First-principles data

formula  symmetry  system  method  remark  result  expt.
InSiO3  #162  -  HLE16  -  median of the optical transition energies 9.719 eV  -
strontium tin oxide SrSnO3  #63  Pb(Sn) center, substitution level 1/6  HSE06  -  calculated largest energy gap near the Fermi level 3.477 eV; calculated highest occupied to lowest unoccupied eigenvalue gap 3.477 eV  undoped SrSnO3 (Pnma): band gap 3.93 eV
strontium scandium copper telluride SrScCuTe3  #63  -  SevenNet-l3i5 (machine-learned potential)  -  formation energy per atom -1.12 eV atom⁻¹  -
delafossite LaCuO2  -  Se(Cu) center, substitution level 1/8  HSE06  doubtful: the result may have an error that comes from the set-up or the analysis  maximum atom-resolved spin moment 0.400 μB  -
Au3Al2  Pnma  (100) surface, 6.0 Å film  HSEsol  -  work function φ 4.48 eV  -
scandium zinc silicide Sc6Zn5Si  #65  (010) surface, film thickness 21.0 Å  r2SCAN  -  mean distance to the closest neighbouring atom 2.825 angstrom; film thickness measured between the outermost atomic centers 19.03 angstrom; minimum nearest-neighbour distance 2.787 angstrom  -
intermetallic Sc4AuGa3  #123  -  HSE06  -  calculated band gap 0.00 eV  -
Nb2O2F3  C2/c  Cl substituting for O, 1 in 8  r²SCAN+D3(BJ)  doubtful: it includes the strain energy of another functional's geometry  energy of substitution 3.70 eV  -
ordered Mg0.2Zn0.8Se0.8Te0.2  #8  -  HISS  -  calculated band gap 2.56 eV  -
Ba2F5  Ibam  Cl substituting for F (site 2 of 3), 5% Cl  mBEEF  -  DOS within ~0.4 eV of E_F 0.612 states/eV per atom  -
cobalt iodide CoI3  #12  Vac(I)× center (site 1 of 2), 32-atom host supercell  BEEF-vdW  -  M_tot per cell 2.975 μB; maximum atom-resolved spin moment 1.212 μB  -
AgZnPS4  #82  -  r2SCAN  -  length of lattice vector a 5.784 angstrom; c 9.274 angstrom  -